First-principles data

r2SCAN+rVV10 gives Au1 La1 Te2 (Pbcm) (at 300 K) an upper cut-off frequency enclosing 50% of the integrated spectral thermal conductivity κ(ω) of 27 cm^-1 and an upper cut-off frequency enclosing 90% of the integrated spectral thermal conductivity κ(ω) of 91 cm^-1.
DFT (r2SCAN) predicts that MgAlO(PO4) (P21/c) (at 600 K) has an upper cut-off frequency enclosing 50% of the integrated spectral thermal conductivity κ(ω) of 73 cm^-1 and an upper cut-off frequency enclosing 90% of the integrated spectral thermal conductivity κ(ω) of 226 cm^-1.
DFT (r2SCAN) predicts that S6 Sc3 Y1 (P2₁/m) (at 300 K) has an upper cut-off frequency enclosing 50% of the integrated spectral thermal conductivity κ(ω) of 68 cm^-1 and an upper cut-off frequency enclosing 90% of the integrated spectral thermal conductivity κ(ω) of 189 cm^-1.
DFT (r2SCAN) predicts that Na5TaO5 (C2/c) (at 300 K) has an upper cut-off frequency enclosing 50% of the integrated spectral thermal conductivity κ(ω) of 53 cm^-1 and an upper cut-off frequency enclosing 90% of the integrated spectral thermal conductivity κ(ω) of 204 cm^-1.
r2SCAN+U predicts that Gd5 O12 V2 (C2) (at 600 K) has an upper cut-off frequency enclosing 50% of the integrated spectral thermal conductivity κ(ω) of 57 cm^-1 and an upper cut-off frequency enclosing 90% of the integrated spectral thermal conductivity κ(ω) of 150 cm^-1.
r2SCAN+rVV10 gives F2 O6 P2 Pt1 (P3̄) (at 600 K) an upper cut-off frequency enclosing 50% of the integrated spectral thermal conductivity κ(ω) of 48 cm^-1 and an upper cut-off frequency enclosing 90% of the integrated spectral thermal conductivity κ(ω) of 126 cm^-1.
DFT (r2SCAN) predicts that Al1 P1 S1 Zn1 (R3m) (at 300 K) has an upper cut-off frequency enclosing 50% of the integrated spectral thermal conductivity κ(ω) of 54 cm^-1 and an upper cut-off frequency enclosing 90% of the integrated spectral thermal conductivity κ(ω) of 165 cm^-1.
r2SCAN+U gives braunite Mn₇SiO₁₂ (at 300 K) an upper cut-off frequency enclosing 50% of the integrated spectral thermal conductivity κ(ω) of 53 cm^-1 and an upper cut-off frequency enclosing 90% of the integrated spectral thermal conductivity κ(ω) of 197 cm^-1.
DFT (r2SCAN) predicts that La6MgGe2S14 (P3) (at 300 K) has an upper cut-off frequency enclosing 50% of the integrated spectral thermal conductivity κ(ω) of 36 cm^-1 and an upper cut-off frequency enclosing 90% of the integrated spectral thermal conductivity κ(ω) of 73 cm^-1.
DFT (r2SCAN) gives AgCuF6 (R-3) (at 300 K) an upper cut-off frequency enclosing 50% of the integrated spectral thermal conductivity κ(ω) of 60 cm^-1 and an upper cut-off frequency enclosing 90% of the integrated spectral thermal conductivity κ(ω) of 164 cm^-1.
DFT (r2SCAN) predicts that Ga1 Mg1 O4 Rh1 (Imma) (at 300 K) has an upper cut-off frequency enclosing 50% of the integrated spectral thermal conductivity κ(ω) of 85 cm^-1 and an upper cut-off frequency enclosing 90% of the integrated spectral thermal conductivity κ(ω) of 193 cm^-1.
DFT (r2SCAN) gives Cs1 In5 S8 (C2/m) (at 300 K) an upper cut-off frequency enclosing 50% of the integrated spectral thermal conductivity κ(ω) of 51 cm^-1 and an upper cut-off frequency enclosing 90% of the integrated spectral thermal conductivity κ(ω) of 199 cm^-1.
DFT (r2SCAN) gives O7 Sb1 Y3 (P1̄) (at 300 K) an upper cut-off frequency enclosing 50% of the integrated spectral thermal conductivity κ(ω) of 55 cm^-1 and an upper cut-off frequency enclosing 90% of the integrated spectral thermal conductivity κ(ω) of 183 cm^-1.
DFT (r2SCAN) gives As2 Mo2 O12 Sr1 (P2₁/c) (at 600 K) an upper cut-off frequency enclosing 50% of the integrated spectral thermal conductivity κ(ω) of 63 cm^-1 and an upper cut-off frequency enclosing 90% of the integrated spectral thermal conductivity κ(ω) of 350 cm^-1.
DFT (r2SCAN) gives LaWN3 (R3c) (at 600 K) an upper cut-off frequency enclosing 50% of the integrated spectral thermal conductivity κ(ω) of 84 cm^-1 and an upper cut-off frequency enclosing 90% of the integrated spectral thermal conductivity κ(ω) of 387 cm^-1.
r2SCAN+rVV10 gives TlDySe2 (R-3m) (at 300 K) an upper cut-off frequency enclosing 50% of the integrated spectral thermal conductivity κ(ω) of 37 cm^-1 and an upper cut-off frequency enclosing 90% of the integrated spectral thermal conductivity κ(ω) of 143 cm^-1.
DFT (r2SCAN) gives geikielite (magnesium metatitanate) (R3̄) (at 300 K) an upper cut-off frequency enclosing 50% of the integrated spectral thermal conductivity κ(ω) of 101 cm^-1 and an upper cut-off frequency enclosing 90% of the integrated spectral thermal conductivity κ(ω) of 283 cm^-1.
DFT (r2SCAN) gives Ba3Cr2S6 (R-3c) (at 300 K) an upper cut-off frequency enclosing 50% of the integrated spectral thermal conductivity κ(ω) of 45 cm^-1 and an upper cut-off frequency enclosing 90% of the integrated spectral thermal conductivity κ(ω) of 188 cm^-1.
r2SCAN+U predicts that Fe1 Mg7 O16 Si4 (P1̄) (at 600 K) has an upper cut-off frequency enclosing 50% of the integrated spectral thermal conductivity κ(ω) of 99 cm^-1 and an upper cut-off frequency enclosing 90% of the integrated spectral thermal conductivity κ(ω) of 284 cm^-1.
DFT (r2SCAN) gives bowieite (rhodium sesquisulfide) (at 600 K) an upper cut-off frequency enclosing 50% of the integrated spectral thermal conductivity κ(ω) of 84 cm^-1 and an upper cut-off frequency enclosing 90% of the integrated spectral thermal conductivity κ(ω) of 139 cm^-1.
r2SCAN+rVV10 predicts that Ca2 Se3 Sr1 (P3̄m1) (at 300 K) has an upper cut-off frequency enclosing 50% of the integrated spectral thermal conductivity κ(ω) of 79 cm^-1 and an upper cut-off frequency enclosing 90% of the integrated spectral thermal conductivity κ(ω) of 130 cm^-1.
r2SCAN+rVV10 predicts that matlockite-type barium fluoride bromide (at 600 K) has an upper cut-off frequency enclosing 50% of the integrated spectral thermal conductivity κ(ω) of 53 cm^-1 and an upper cut-off frequency enclosing 90% of the integrated spectral thermal conductivity κ(ω) of 105 cm^-1.
DFT (r2SCAN) gives monazite-type strontium selenate (at 300 K) an upper cut-off frequency enclosing 50% of the integrated spectral thermal conductivity κ(ω) of 50 cm^-1 and an upper cut-off frequency enclosing 90% of the integrated spectral thermal conductivity κ(ω) of 196 cm^-1.
DFT (r2SCAN) predicts that L10 MnGa (at 300 K) has an upper cut-off frequency enclosing 50% of the integrated spectral thermal conductivity κ(ω) of 132 cm^-1 and an upper cut-off frequency enclosing 90% of the integrated spectral thermal conductivity κ(ω) of 192 cm^-1.